Relaxed structures from a DFT study of C on Al's site next to Ge on Al's site in Al2O3 (R-3c)

They can include metastable forms and reference structures, such as a clean host or a free molecule. Learned potentials proposed many of the starting structures, and made any amorphous part.

A periodic cell (Al74CGeO114, charge +2), relaxed in HSE06:
190
Lattice="4.7529 10.9763 -4.3267 7.1293 -9.6043 -4.3267 -11.8822 -1.372 -4.3267" pbc="T T T"
O -0.728 -1.501 -11.908
O 1.647 0.114 -11.895
O -0.923 1.366 -11.899
Al -0.008 -0.011 -11.074
Al 0.002 -2.75 -10.579
Al -2.37 1.357 -10.577
Al 2.386 1.384 -10.577
O -3.835 -4.129 -9.752
O -1.459 -0.04 -9.775
O 3.14 2.871 -9.775
O -1.681 5.399 -9.774
O -1.647 -5.385 -9.741
O 0.935 -4.119 -9.735
O -1.648 -2.872 -9.742
O 3.11 -2.852 -9.724
O -4.03 -1.266 -9.741
O 0.736 -1.258 -9.734
O 5.481 -1.268 -9.735
O 3.297 0.01 -9.727
O -4.016 1.255 -9.727
O 0.726 1.273 -9.735
O 5.488 1.258 -9.741
O -1.636 2.85 -9.735
O -3.833 4.107 -9.734
O 0.91 4.108 -9.735
Al -4.756 -5.482 -8.885
Al 0.011 -5.491 -8.895
Al -2.382 -1.392 -8.91
Al 2.385 -1.362 -8.892
Al 7.124 -1.377 -8.895
Al -4.748 2.731 -8.891
Al 4.773 2.749 -8.91
Al -2.391 6.874 -8.91
Ge 0 2.744 -8.736
Al -4.753 -8.233 -8.378
Al -2.374 -4.124 -8.412
Al 2.363 -4.095 -8.407
Al -4.754 -0.011 -8.419
Al -0.01 -0.043 -8.438
Al 4.763 0.004 -8.419
Al 9.499 -0.013 -8.402
Al -2.408 4.145 -8.438
Al 2.418 4.128 -8.438
Al -4.761 8.234 -8.412
O -0.771 1.411 -7.685
O 1.54 2.742 -7.685
O -0.768 4.078 -7.685
O -0.914 -9.606 -7.578
O -3.098 -8.343 -7.573
O -5.484 -6.744 -7.573
O -0.713 -6.741 -7.581
O -3.299 -5.492 -7.569
O 1.47 -5.479 -7.572
O -5.483 -4.222 -7.578
O -0.724 -4.231 -7.573
O 4.023 -4.207 -7.557
O -3.108 -2.646 -7.575
O 1.64 -2.608 -7.567
O 6.369 -2.605 -7.555
O -5.674 -1.376 -7.575
O -0.933 -1.388 -7.573
O 8.575 -1.4 -7.584
O 3.814 -1.34 -7.558
O -3.11 -0.14 -7.579
O 6.405 -0.111 -7.575
O -5.443 1.483 -7.558
O 4.052 1.492 -7.579
O 8.774 1.478 -7.578
O 6.222 2.747 -7.575
O -5.454 3.999 -7.567
O 4.044 4.001 -7.573
O 8.782 4.004 -7.569
O -7.856 5.581 -7.572
O -3.111 5.617 -7.573
O -5.678 6.858 -7.573
O -0.942 6.879 -7.579
O -3.114 8.13 -7.575
O 1.619 -0.07 -7.537
O -3.246 2.748 -7.537
O 1.627 5.552 -7.537
Al -2.338 1.316 -6.816
Al 2.405 1.433 -6.816
Al -0.068 5.482 -6.816
Al -2.364 -6.863 -6.747
Al 2.386 -6.852 -6.733
Al -7.134 -6.849 -6.747
Al 9.508 -2.757 -6.733
Al -4.755 -2.747 -6.738
Al -0.009 -2.746 -6.731
Al 4.719 -2.711 -6.704
Al -7.084 1.384 -6.704
Al 7.133 1.371 -6.738
Al -4.75 5.496 -6.731
Al 4.759 5.48 -6.731
Al -2.377 9.607 -6.738
Al -4.768 -5.487 -6.25
Al 0.004 -5.484 -6.252
Al -2.382 -1.388 -6.26
Al 4.769 2.747 -6.26
Al -2.387 6.872 -6.26
Al 7.123 6.861 -6.252
Al 2.375 -9.613 -6.244
Al 4.76 -5.473 -6.209
Al -7.121 -1.369 -6.244
Al 7.122 -1.367 -6.244
Al 2.345 -1.341 -6.244
Al -9.496 2.729 -6.209
Al -4.71 2.754 -6.244
Al 2.364 6.817 -6.244
O 3.117 -8.118 -5.425
O 0.934 -6.853 -5.415
O 5.674 -6.857 -5.397
O -1.656 -5.594 -5.407
O 3.11 -5.595 -5.414
O 7.861 -5.603 -5.397
O -8.792 -3.998 -5.415
O -4.035 -4.011 -5.401
O 0.723 -3.992 -5.409
O 5.474 -3.987 -5.399
O -6.21 -2.737 -5.415
O -1.462 -2.741 -5.397
O 3.279 -2.718 -5.406
O -8.787 -1.475 -5.425
O -4.019 -1.48 -5.408
O 5.462 -1.467 -5.409
O 0.702 -1.448 -5.402
O -6.378 0.119 -5.408
O -1.648 0.142 -5.409
O 3.014 0.179 -5.394
O -8.566 1.369 -5.399
O -3.728 1.415 -5.394
O 5.667 1.375 -5.408
O 0.651 1.631 -5.362
O -6.369 2.635 -5.406
O 3.077 2.617 -5.409
O -1.289 2.737 -5.362
C 0 2.744 -5.379
O 0.639 3.863 -5.362
O -3.981 4.231 -5.402
O 5.481 4.22 -5.397
O 3.279 5.447 -5.402
O -1.429 5.471 -5.409
O 0.713 6.636 -5.394
O 5.472 6.737 -5.409
O 3.09 8.314 -5.406
O 0.915 9.579 -5.408
Al 4.749 -8.239 -4.558
Al -2.39 -4.115 -4.565
Al 2.372 -4.106 -4.568
Al -9.498 -0.001 -4.558
Al -4.747 -0.003 -4.569
Al 4.752 0.006 -4.569
Al 4.746 8.223 -4.568
Al -0.069 -0.052 -4.502
Al 2.455 4.081 -4.502
Al -2.386 4.201 -4.502
Al 2.382 -6.855 -4.085
Al -0.012 -2.767 -4.08
Al -4.761 -2.738 -4.093
Al 4.745 -2.733 -4.075
Al -7.115 1.372 -4.075
Al 4.778 5.488 -4.08
Al -2.416 1.301 -4.008
Al 2.457 1.372 -4.008
Al -0.041 5.557 -4.008
O 3.818 -4.108 -3.254
O 4.007 -1.239 -3.258
O 1.425 0.034 -3.278
O -5.452 1.265 -3.258
O -3.059 2.864 -3.278
O 1.634 5.333 -3.278
O 1.649 -5.372 -3.247
O -0.938 -4.137 -3.241
O -3.123 -2.888 -3.231
O 1.633 -2.848 -3.245
O -5.483 -1.259 -3.249
O -0.745 -1.273 -3.23
O -3.306 -0.043 -3.229
O -0.759 1.261 -3.217
O 4.066 1.274 -3.229
O 1.663 2.828 -3.217
O -0.904 4.142 -3.217
O 3.851 4.107 -3.231
Al -2.388 -1.419 -2.377
Al 2.364 -1.369 -2.406
Al 0 2.744 -2.336
Al -0.017 -0.002 -1.882
O 0.914 -1.37 -1.088
O -1.661 -0.127 -1.072
O 0.724 1.481 -1.07

A periodic cell (Al74CGeO114, charge +1, net moment 1 μB), relaxed in HSE06:
190
Lattice="4.7529 10.9763 -4.3267 7.1293 -9.6043 -4.3267 -11.8822 -1.372 -4.3267" pbc="T T T"
O -0.706 -1.482 -11.906
O 1.676 0.117 -11.911
O -0.909 1.379 -11.898
Al 0.007 0.005 -11.057
Al -0.001 -2.754 -10.571
Al -2.373 1.376 -10.58
Al 2.38 1.386 -10.543
O -3.989 -1.243 -9.781
O -1.649 -5.385 -9.733
O -3.832 -4.108 -9.73
O 0.914 -4.141 -9.735
O -1.645 -2.859 -9.735
O 3.092 -2.874 -9.722
O 0.734 -1.261 -9.745
O 5.479 -1.262 -9.727
O -1.446 0.006 -9.74
O 3.296 0.001 -9.727
O -4.031 1.269 -9.739
O 0.73 1.265 -9.736
O 5.482 1.26 -9.727
O -1.653 2.868 -9.736
O 3.094 2.875 -9.722
O -3.838 4.122 -9.728
O 0.905 4.141 -9.734
O -1.666 5.409 -9.73
Al -4.743 -5.481 -8.892
Al -0.007 -5.503 -8.894
Al -2.366 -1.37 -8.903
Al 2.373 -1.377 -8.889
Al 7.135 -1.373 -8.889
Al -4.764 2.749 -8.892
Al 4.75 2.749 -8.889
Al -0.004 2.755 -8.895
Al -2.415 6.838 -8.845
Al -4.757 -8.218 -8.409
Al -2.377 -4.105 -8.408
Al 2.368 -4.127 -8.406
Al -4.713 0.019 -8.442
Al 0.001 0.003 -8.411
Al 4.753 0 -8.401
Al 9.519 -0.002 -8.406
Al -2.388 4.105 -8.409
Al 2.371 4.129 -8.406
Al -4.77 8.19 -8.358
O -5.592 -1.36 -7.698
O -3.109 -8.329 -7.56
O -5.487 -6.73 -7.57
O -0.751 -6.733 -7.56
O -3.312 -5.463 -7.56
O 1.446 -5.508 -7.579
O -0.729 -4.227 -7.571
O 4.025 -4.244 -7.582
O -3.105 -2.622 -7.569
O 1.64 -2.637 -7.577
O 6.401 -2.632 -7.571
O -0.916 -1.372 -7.574
O 3.829 -1.377 -7.578
O 8.592 -1.377 -7.577
O -3.088 -0.109 -7.577
O 1.649 -0.112 -7.571
O 6.407 -0.112 -7.578
O -0.729 1.488 -7.573
O 4.022 1.488 -7.578
O 8.791 1.491 -7.582
O -3.311 2.729 -7.57
O 6.207 2.743 -7.57
O 1.441 2.752 -7.582
O -5.496 3.979 -7.56
O -0.74 4.011 -7.571
O 4.025 4.013 -7.577
O 8.782 4.003 -7.573
O -7.858 5.598 -7.571
O -3.115 5.588 -7.561
O 1.636 5.617 -7.579
O -5.677 6.833 -7.56
O -0.94 6.881 -7.585
O -0.926 -9.566 -7.523
O -5.506 -4.196 -7.547
O -5.497 1.446 -7.547
O -3.136 8.097 -7.523
Al 4.745 -2.751 -6.75
Al -4.791 -2.666 -6.778
Al -7.179 1.3 -6.778
Al 2.374 1.382 -6.75
Al 7.139 1.369 -6.75
Al -7.135 -6.86 -6.73
Al 2.377 -6.87 -6.73
Al -2.403 -6.838 -6.713
Al -0.002 -2.744 -6.731
Al 9.506 -2.746 -6.731
Al -2.375 1.366 -6.73
Al -4.76 5.454 -6.713
Al -0.009 5.492 -6.73
Al 4.754 5.489 -6.731
Al -2.377 9.604 -6.709
Al 4.754 -5.494 -6.253
Al -2.379 -1.375 -6.257
Al 2.382 -1.387 -6.253
Al 7.139 -1.36 -6.253
Al -9.503 2.743 -6.257
Al -0.006 2.745 -6.253
Al 4.737 2.746 -6.252
Al 7.128 6.863 -6.257
Al 2.386 -9.615 -6.216
Al -4.776 -5.455 -6.248
Al -0.008 -5.483 -6.245
Al -4.77 2.707 -6.248
Al -2.391 6.857 -6.216
Al 2.385 6.864 -6.245
O 3.295 -2.785 -5.454
O 3.07 2.655 -5.454
O 3.107 -8.125 -5.409
O 0.918 -6.866 -5.418
O 5.686 -6.863 -5.409
O -1.667 -5.582 -5.408
O 3.105 -5.611 -5.413
O 7.865 -5.598 -5.401
O -8.766 -3.982 -5.407
O 0.723 -4.007 -5.408
O 5.491 -4.004 -5.412
O -4.109 -3.945 -5.392
O -1.463 -2.74 -5.406
O -6.402 -2.53 -5.357
O -4.052 -1.485 -5.407
O 0.735 -1.488 -5.403
O 5.481 -1.472 -5.416
O -8.496 -1.423 -5.357
O -6.491 -0.164 -5.357
O -1.651 0.104 -5.401
O 3.114 0.104 -5.416
O -8.571 1.35 -5.407
O -3.852 1.341 -5.403
O 0.916 1.362 -5.412
O 5.663 1.367 -5.416
O -6.412 2.53 -5.392
O -1.658 2.623 -5.409
O -4.039 4.201 -5.407
O 0.717 4.232 -5.413
O 5.473 4.223 -5.403
O -1.461 5.487 -5.409
O 3.297 5.493 -5.408
O 0.724 6.754 -5.418
O 5.488 6.752 -5.406
O 3.129 8.35 -5.408
O 0.942 9.603 -5.395
C -7.13 -1.372 -5.135
Al 4.764 -8.235 -4.569
Al -2.386 -4.103 -4.567
Al 2.373 -4.127 -4.576
Al 0.001 -0.012 -4.565
Al -2.385 4.107 -4.569
Al 2.368 4.124 -4.576
Al 4.769 8.233 -4.567
Al -9.506 0.043 -4.519
Al -4.716 -0.022 -4.519
Ge 4.753 0 -4.402
Al 2.379 -6.863 -4.084
Al 0.009 -2.75 -4.082
Al 4.749 -2.788 -4.115
Al -2.362 1.368 -4.082
Al 2.34 1.397 -4.115
Al -0.004 5.487 -4.084
Al 4.743 5.482 -4.082
Al -4.708 -2.738 -4.031
Al -7.158 1.407 -4.031
O 3.995 -1.338 -3.372
O 3.973 1.325 -3.372
O 3.826 -4.132 -3.25
O -5.49 1.233 -3.258
O 1.638 2.868 -3.25
O 1.646 -5.382 -3.247
O -0.92 -4.116 -3.244
O 1.658 -2.861 -3.243
O -3.08 -2.844 -3.233
O -5.445 -1.276 -3.196
O -0.699 -1.261 -3.233
O -3.282 -0.003 -3.234
O 1.496 0.005 -3.22
O -0.709 1.256 -3.244
O -3.104 2.841 -3.245
O -0.925 4.112 -3.246
O 3.822 4.11 -3.243
O 1.645 5.381 -3.247
Al 2.463 -1.379 -2.451
Al -2.344 -1.361 -2.386
Al 0.003 2.748 -2.403
Al 0.04 0.003 -1.922
O 1.014 -1.33 -1.065
O -1.62 -0.11 -1.08
O 0.764 1.482 -1.077

A periodic cell (Al74CGeO114), relaxed in HSE06:
190
Lattice="4.7529 10.9763 -4.3267 7.1293 -9.6043 -4.3267 -11.8822 -1.372 -4.3267" pbc="T T T"
O -0.712 -1.484 -11.9
O 1.662 0.12 -11.9
O -0.916 1.38 -11.895
Al 0.006 0.006 -11.053
Al -0.002 -2.755 -10.571
Al -2.378 1.375 -10.579
Al 2.385 1.385 -10.525
O -3.994 -1.243 -9.785
O -1.653 -5.382 -9.731
O -3.835 -4.105 -9.729
O 0.909 -4.142 -9.734
O -1.648 -2.858 -9.732
O 3.086 -2.894 -9.707
O 0.727 -1.264 -9.74
O 5.495 -1.272 -9.747
O -1.451 0.005 -9.738
O 3.28 -0.007 -9.747
O -4.034 1.269 -9.737
O 0.723 1.267 -9.728
O 5.483 1.279 -9.747
O -1.654 2.864 -9.733
O 3.08 2.891 -9.707
O -3.84 4.117 -9.732
O 0.9 4.147 -9.729
O -1.666 5.401 -9.728
Al -4.743 -5.478 -8.89
Al -0.011 -5.499 -8.891
Al -2.373 -1.37 -8.901
Al 2.379 -1.372 -8.901
Al 7.128 -1.369 -8.901
Al -4.766 2.748 -8.89
Al 4.751 2.742 -8.901
Al -0.003 2.757 -8.893
Al -2.413 6.833 -8.837
Al 4.753 0 -8.517
Al -4.765 -8.214 -8.406
Al -2.384 -4.099 -8.402
Al 2.366 -4.125 -8.404
Al -4.716 0.021 -8.444
Al -0.001 0.002 -8.41
Al 9.518 -0.004 -8.404
Al -2.387 4.097 -8.406
Al 2.374 4.129 -8.404
Al -4.778 8.198 -8.369
O -5.595 -1.351 -7.699
O -3.142 -8.313 -7.556
O -5.493 -6.724 -7.571
O -0.749 -6.722 -7.562
O -3.314 -5.461 -7.559
O 1.447 -5.502 -7.573
O -0.732 -4.22 -7.568
O 4.026 -4.242 -7.578
O -3.117 -2.619 -7.566
O 1.637 -2.636 -7.574
O 6.403 -2.636 -7.568
O -0.919 -1.372 -7.572
O 3.831 -1.372 -7.597
O 8.593 -1.38 -7.574
O -3.088 -0.107 -7.581
O 1.645 -0.111 -7.568
O 6.402 -0.112 -7.597
O -0.731 1.487 -7.569
O 4.025 1.485 -7.597
O 8.79 1.492 -7.578
O -3.312 2.722 -7.571
O 6.21 2.747 -7.568
O 1.442 2.75 -7.578
O -5.495 3.977 -7.559
O -0.737 4.006 -7.568
O 4.028 4.016 -7.574
O 8.782 4.006 -7.569
O -7.862 5.592 -7.568
O -3.112 5.552 -7.556
O 1.641 5.614 -7.574
O -5.687 6.828 -7.562
O -0.935 6.867 -7.573
O -0.988 -9.459 -7.481
O -5.508 -4.191 -7.541
O -5.499 1.442 -7.541
O -3.196 7.99 -7.481
Al -2.377 9.604 -7.05
Al 4.743 -2.738 -6.759
Al 2.387 1.377 -6.759
Al 7.129 1.361 -6.759
Al -7.137 -6.857 -6.726
Al 2.378 -6.869 -6.726
Al -2.405 -6.842 -6.714
Al -4.824 -2.65 -6.749
Al -0.002 -2.74 -6.727
Al 9.503 -2.748 -6.727
Al -7.175 1.263 -6.749
Al -2.376 1.364 -6.726
Al -4.755 5.455 -6.714
Al -0.009 5.491 -6.726
Al 4.757 5.488 -6.727
Al 4.756 -5.488 -6.252
Al -2.382 -1.377 -6.258
Al 2.386 -1.383 -6.264
Al 7.134 -1.358 -6.264
Al -9.499 2.742 -6.258
Al -0.002 2.742 -6.252
Al 4.738 2.742 -6.264
Al 7.128 6.868 -6.258
Al 2.383 -9.618 -6.198
Al -4.776 -5.451 -6.246
Al -0.009 -5.48 -6.244
Al -4.774 2.705 -6.246
Al -2.392 6.861 -6.198
Al 2.387 6.864 -6.244
O 3.297 -2.78 -5.458
O 3.073 2.651 -5.458
O 3.112 -8.12 -5.401
O 0.918 -6.858 -5.413
O 5.683 -6.86 -5.406
O -1.666 -5.576 -5.408
O 3.106 -5.606 -5.411
O 7.862 -5.593 -5.406
O -8.766 -3.994 -5.411
O -4.095 -3.952 -5.389
O 0.725 -4.004 -5.405
O 5.492 -4.001 -5.411
O -1.458 -2.737 -5.404
O -4.04 -1.478 -5.411
O 0.739 -1.486 -5.402
O 5.482 -1.47 -5.419
O -1.646 0.104 -5.406
O 3.115 0.104 -5.419
O -3.845 1.345 -5.402
O -8.582 1.356 -5.411
O 0.919 1.36 -5.411
O 5.661 1.367 -5.419
O -6.412 2.545 -5.389
O -1.654 2.624 -5.406
O -4.041 4.194 -5.402
O 0.721 4.229 -5.411
O 5.473 4.22 -5.402
O -1.459 5.481 -5.401
O 3.299 5.49 -5.405
O 0.731 6.75 -5.413
O 5.488 6.747 -5.404
O 3.133 8.347 -5.408
O 0.963 9.608 -5.38
O -6.367 -2.549 -5.292
O -8.53 -1.444 -5.292
O -6.492 -0.123 -5.292
C -7.129 -1.372 -4.819
Al 4.765 -8.236 -4.566
Al -2.381 -4.101 -4.564
Al 2.376 -4.12 -4.574
Al 0.004 -0.013 -4.564
Al -2.386 4.107 -4.566
Al 2.373 4.118 -4.574
Al 4.768 8.229 -4.564
Al -9.511 0.046 -4.51
Al -4.711 -0.018 -4.511
Ge 4.753 0 -4.4
Al 2.379 -6.861 -4.083
Al 4.752 -2.787 -4.117
Al 0.019 -2.747 -4.075
Al -2.355 1.373 -4.079
Al 2.34 1.394 -4.117
Al -0.002 5.487 -4.083
Al 4.741 5.473 -4.075
Al -4.711 -2.749 -4.042
Al -7.146 1.411 -4.042
O 4.004 -1.339 -3.372
O 3.968 1.318 -3.372
O 3.828 -4.132 -3.254
O 1.637 2.867 -3.254
O 1.648 -5.378 -3.246
O -0.912 -4.117 -3.241
O -3.07 -2.851 -3.235
O 1.667 -2.852 -3.239
O -5.322 -1.275 -3.154
O -0.696 -1.259 -3.233
O -3.252 0.018 -3.229
O 1.501 0.005 -3.214
O -5.48 1.245 -3.246
O -0.701 1.259 -3.244
O -3.1 2.847 -3.241
O -0.922 4.112 -3.242
O 3.826 4.099 -3.239
O 1.647 5.378 -3.246
Al -2.347 -1.356 -2.387
Al 2.493 -1.357 -2.422
Al 0.006 2.749 -2.399
Al 0.044 0.002 -1.919
O 1.002 -1.338 -1.062
O -1.612 -0.108 -1.075
O 0.757 1.486 -1.075

A periodic cell (Al74CGeO114, charge +2), relaxed in DD-r2SCAN (32.2% exact exchange):
190
Lattice="4.7188 10.8976 -4.2966 7.0782 -9.5354 -4.2966 -11.797 -1.3622 -4.2966" pbc="T T T"
O -0.723 -1.489 -11.824
O 1.634 0.114 -11.812
O -0.916 1.356 -11.817
Al -0.008 -0.01 -10.995
Al 0.001 -2.73 -10.506
Al -2.353 1.349 -10.504
Al 2.367 1.374 -10.504
O -1.636 -5.346 -9.673
O -3.809 -4.099 -9.683
O 0.927 -4.089 -9.667
O -1.637 -2.85 -9.674
O 3.088 -2.831 -9.656
O -4.001 -1.257 -9.673
O 5.442 -1.26 -9.666
O 0.731 -1.248 -9.667
O -1.45 -0.038 -9.705
O 3.272 0.011 -9.659
O -3.986 1.247 -9.659
O 5.448 1.25 -9.673
O 0.719 1.27 -9.666
O -1.62 2.828 -9.666
O 3.116 2.85 -9.705
O -3.806 4.077 -9.667
O 0.899 4.074 -9.666
O -1.668 5.36 -9.705
Al 0.01 -5.451 -8.832
Al -4.723 -5.442 -8.822
Al -2.365 -1.381 -8.847
Al 2.367 -1.352 -8.829
Al 7.073 -1.367 -8.832
Al -4.714 2.712 -8.829
Al 4.737 2.729 -8.847
Al -2.373 6.825 -8.847
Ge 0 2.724 -8.677
Al -2.358 -4.094 -8.354
Al -4.72 -0.01 -8.36
Al -0.01 -0.041 -8.379
Al 4.727 0.004 -8.36
Al -2.39 4.115 -8.379
Al 2.399 4.098 -8.379
Al -4.727 8.175 -8.354
Al -4.719 -8.173 -8.321
Al 2.346 -4.065 -8.349
Al 9.431 -0.012 -8.344
O -0.765 1.404 -7.632
O 1.525 2.722 -7.632
O -0.761 4.046 -7.632
O -0.908 -9.537 -7.525
O -3.077 -8.282 -7.52
O -5.446 -6.696 -7.52
O -0.709 -6.693 -7.528
O -3.276 -5.453 -7.516
O 1.46 -5.44 -7.519
O -5.445 -4.191 -7.525
O -0.72 -4.2 -7.52
O 3.994 -4.177 -7.505
O -3.086 -2.627 -7.522
O 1.628 -2.59 -7.515
O 6.323 -2.587 -7.503
O -5.633 -1.366 -7.522
O -0.925 -1.377 -7.52
O 8.513 -1.389 -7.531
O 3.786 -1.331 -7.505
O -3.088 -0.136 -7.525
O 1.606 -0.069 -7.486
O 6.358 -0.109 -7.522
O -5.405 1.472 -7.505
O 4.021 1.481 -7.525
O 8.71 1.467 -7.525
O -3.223 2.729 -7.486
O 6.177 2.727 -7.522
O -5.417 3.971 -7.515
O 4.014 3.973 -7.52
O 8.718 3.976 -7.516
O -7.801 5.541 -7.519
O 1.615 5.512 -7.486
O -3.089 5.576 -7.52
O -5.637 6.809 -7.52
O -0.934 6.828 -7.525
O -3.092 8.072 -7.522
Al -2.319 1.31 -6.766
Al 2.384 1.423 -6.766
Al -0.066 5.44 -6.766
Al -7.083 -6.8 -6.698
Al -2.348 -6.813 -6.698
Al 2.368 -6.803 -6.685
Al -4.722 -2.727 -6.689
Al -0.009 -2.726 -6.683
Al 4.685 -2.692 -6.657
Al 9.44 -2.737 -6.685
Al -7.034 1.374 -6.657
Al 7.081 1.361 -6.689
Al 4.724 5.442 -6.683
Al -4.716 5.457 -6.683
Al -2.361 9.538 -6.689
Al 2.358 -9.544 -6.201
Al -4.734 -5.448 -6.208
Al 0.003 -5.445 -6.209
Al 4.725 -5.434 -6.167
Al -7.07 -1.359 -6.201
Al -2.365 -1.377 -6.217
Al 7.071 -1.357 -6.201
Al 2.329 -1.331 -6.202
Al -9.428 2.711 -6.167
Al -4.677 2.734 -6.202
Al 4.733 2.727 -6.217
Al -2.37 6.822 -6.217
Al 2.347 6.769 -6.202
Al 7.072 6.812 -6.209
O 3.094 -8.06 -5.386
O 0.926 -6.804 -5.377
O 5.632 -6.807 -5.36
O -1.645 -5.554 -5.37
O 3.088 -5.554 -5.377
O 7.804 -5.561 -5.36
O -8.728 -3.97 -5.377
O -4.006 -3.983 -5.363
O 0.717 -3.964 -5.371
O 5.434 -3.96 -5.362
O -6.167 -2.718 -5.376
O -1.453 -2.721 -5.36
O 3.255 -2.699 -5.368
O -8.724 -1.464 -5.386
O -3.99 -1.468 -5.37
O 5.423 -1.456 -5.37
O 0.698 -1.437 -5.365
O -6.332 0.117 -5.37
O -1.635 0.142 -5.372
O 2.992 0.177 -5.356
O -8.506 1.359 -5.362
O -3.703 1.406 -5.356
O 5.625 1.365 -5.37
O -6.324 2.617 -5.368
O 3.053 2.6 -5.372
O -3.953 4.2 -5.365
O 5.442 4.189 -5.36
O -1.42 5.431 -5.372
O 3.254 5.409 -5.365
O 0.709 6.59 -5.356
O 5.433 6.69 -5.371
O 3.068 8.255 -5.368
O 0.908 9.511 -5.37
O 0.648 1.618 -5.33
O -1.283 2.716 -5.33
C 0 2.724 -5.35
O 0.633 3.839 -5.33
Al 4.714 -8.18 -4.526
Al -2.373 -4.085 -4.532
Al 2.355 -4.077 -4.536
Al -0.067 -0.051 -4.472
Al -9.43 0 -4.526
Al -4.713 -0.002 -4.536
Al 4.717 0.007 -4.536
Al 2.436 4.054 -4.472
Al -2.37 4.169 -4.472
Al 4.712 8.164 -4.536
Al 2.365 -6.806 -4.057
Al -4.728 -2.719 -4.064
Al -0.013 -2.746 -4.052
Al 4.743 5.449 -4.052
Al 4.711 -2.713 -4.047
Al -2.399 1.292 -3.982
Al -7.065 1.363 -4.047
Al 2.439 1.363 -3.982
Al -0.042 5.517 -3.982
O 1.416 0.034 -3.255
O -3.038 2.842 -3.255
O 1.621 5.296 -3.255
O 1.637 -5.334 -3.224
O -0.931 -4.106 -3.218
O 3.791 -4.079 -3.231
O -3.101 -2.867 -3.208
O 1.621 -2.827 -3.223
O -5.445 -1.251 -3.225
O -0.74 -1.263 -3.209
O 3.977 -1.23 -3.235
O -3.281 -0.042 -3.206
O -5.414 1.257 -3.235
O -0.752 1.254 -3.197
O 4.035 1.266 -3.206
O 1.648 2.808 -3.197
O -0.897 4.11 -3.197
O 3.823 4.077 -3.209
Al -2.371 -1.407 -2.36
Al 2.347 -1.358 -2.388
Al 0 2.724 -2.319
Al -0.017 -0.002 -1.871
O 0.906 -1.36 -1.08
O -1.648 -0.125 -1.065
O 0.719 1.47 -1.063
